Simulation summary

## NiCuSe2S2 (space group P2/m), (110) surface, 11.6 Å film
DFT-LDA results
remark: doubtful: it includes the strain energy of another functional's geometry
surface energy: 0.5 J/m2

## Hf<sub>3</sub>TiTe<sub>8</sub> (space group P2/m)
PBE+D3(BJ) results
formation energy: -0.8 eV/atom

## MgCdSn<sub>2</sub>O<sub>6</sub> (space group R3)
GGA-PBEsol results
shear modulus (Hill average): 61.08 GPa
Young's modulus (Hill average): 160.6 GPa
elastic constant C11: 276.9 GPa
elastic constant C12: 133.3 GPa

## LiGaTe2 (space group R3m), (11-20) surface, 6.6 Å film
GGA-PBE results
electron affinity: 4.3 eV